Computed values

When a neutral missing Nb atom in cubic Laves phase Cr₂Nb (24-atom cell) is calculated with GGA-PBE (remark: doubtful), the DOS within ~0.4 eV of E_F is 0.942 states/eV per atom.
When a neutral Ta vacancy in TaNbCN (P3m1) (36-atom cell, from the pure elements) is calculated with GGA-PBEsol, the defect formation enthalpy ΔH_f is 2.56 eV.
We ran r²SCAN on the (0001) surface of akimotoite (magnesium metasilicate) (18.3 Å film) and found that its theoretical lowest direct bandgap is 4.743 eV. Measurements on bulk MgSiO3 (enstatite, Pbca) find a band gap of 8.8 eV (300 K, normal-incidence specular reflectance).
We ran GGA-PBE on a neutral Nb-on-Sc antisite in ScNbH2 (Pmmm) (32-atom cell, from the pure elements) and found that its defect formation enthalpy ΔH_f is 1.01 eV.
When the (010) surface of ZnCdSe₂ (Cm) (8.3 Å film) is calculated with GGA-PBE (remark: doubtful: it includes the strain energy of another functional's geometry), the surface energy γ is 0.21 J/m^2.
We ran GGA-PBE on the (11-20) surface of CuPt-ordered In2AsSb (R3m) (4.5 Å film) and found that its ionization potential is 4.85 eV.
We ran GGA-PBEsol on SnPbCs₂I₅Cl (Pmmm) and found that its m_h* (harmonic average over directions) is 0.108 m₀.
When Na2PdI2Br4 (I4/mmm) is calculated with PET-MAD-S 1.6 (machine-learned potential), the heat of formation is -0.93 eV/atom.